Calculated properties

Task: estimate the r²SCAN result for Ta5C3N3 (C2/m).
Answer: E_surf for the lowest-energy termination of the most easily formed face in the C-rich limit 1.13 J/m2 and Φ for the most stable face and termination at the C-rich extreme 5.27 eV